DFT results

MnNi2 (#141), (0 0 1) surface plane, 16.2 Å film by MEAM (force field) → surface energy 1.8 J/m²
Ga2AlBAs4 (#8), (0 1 0) surface plane, 7.7 Å film by optPBE-vdW → ionization potential 5.2 eV
CoNi3Cu2Al6 (#38), gallium replacing aluminum (next to 6 Al, 2 Cu and 6 Ni), 1 in 12 by r2SCAN → density of states within about 0.4 eV of the Fermi level 0.375 states/eV per atom
Co5CuGa4 (P4/mmm), (101) surface, 11.1 Å film by HSE06 → calculated band gap 0.0 eV
MgSc2Au (#123) by PBEsol → density of states within about 0.4 eV of the Fermi level 0.746 states/eV per atom
CsNaPH (#156) by HSE06 → calculated widest gap near the Fermi level 1.887 eV, calculated gap between filled and empty levels 1.887 eV
Ca2N2I (#15), (0 1 0) surface plane, 6.1 Å film by LDA (remark: doubtful: it includes the strain energy of another functional's geometry) → surface energy 0.7 J/m²
ZnVO3 (Cmcm), (010) surface, 10.2 Å film by r²SCAN+rVV10 → electron affinity 4.3 eV
ordered In0.5Al0.5P0.5Sb0.5 (#156), (11-20) surface plane, 6.4 Å film by HSE06@PBE → electron affinity 4.1 eV
PtSi (I4/mcm), (101) surface, 8.0 Å film by AM05 → density of states within about 0.2 eV of the Fermi level 0.472 states/eV per atom
BaCaZn, (100)-oriented film, about 14 Å thick (on the ordered crystal's own axes), with Cd for the outermost Ca by HISS+SOC → calculated band gap 0.0 eV
ordered LaSe0.5S0.5Te2 (#38), 2D form, 1 layer by HSE06+D3(BJ) (remark: doubtful: it includes the strain energy of another functional's geometry) → formation energy -1.4 eV per atom
hexagonal GaTe (P63/mmc), Sc substituting for Ga, 1 in 16 by r²SCAN+rVV10 → lattice constant a 4.089 Å, lattice constant c 17.06 Å, mean distance from the doped site to its 4 nearest neighbours 2.740 Å, change in volume per atom 1.463 %
Mg3RuPd2Sn3 (P-62m) by TM → density of states within about 0.4 eV of the Fermi level 0.434 states/eV per atom
K3TiNb2O9 (#164) by PBEsol → density of states within about 0.4 eV of the Fermi level 0.372 states/eV per atom
WC-type molybdenum monocarbide, nitrogen replacing carbon, 1 in 18 by r2SCAN → lattice constant a 2.909 Å, lattice constant c 2.816 Å, mean distance from the doped site to its 6 nearest neighbours 2.191 Å, change in volume per atom -0.188 %
Au3Al2 (Pnma), (100) surface, 11.9 Å film by HSEsol → density of states within about 0.2 eV of the Fermi level 0.280 states/eV per atom
Mg3Sc4Rh (P4/mmm), (110) surface, 11.5 Å film by HSE06 (remark: doubtful) → work function 3.5 eV
Nb6PtAl (#200), neutral platinum-on-niobium antisite, 32-atom cell, from the pure elements by BLYP (remark: doubtful: it includes the strain energy of another functional's geometry) → formation energy -1.2 eV
IrAl3 (#62), indium replacing aluminum (site 1 of 2), 1 in 24 by BEEF-vdW → density of states within about 0.4 eV of the Fermi level 0.275 states/eV per atom
Ta2WMoP4 (P-6m2) by SevenNet-0 (machine-learned potential) → lowest optical phonon at the zone centre (negative if imaginary) 65.03 cm⁻¹
CaZrIr4Si4 (#123), aluminum replacing silicon (site 2 of 2), 1 in 16 by PET-MAD-S 1.6 (machine-learned potential) → substitution energy 0.6 eV
CoCu2Al (#160), (11-20) surface plane, 7.8 Å film by PET-OMat-S (machine-learned potential) → surface energy 1.5 J/m²
LaRhNiSi2 (I-4m2), (100) surface, 6.1 Å film by r2SCAN → work function 3.8 eV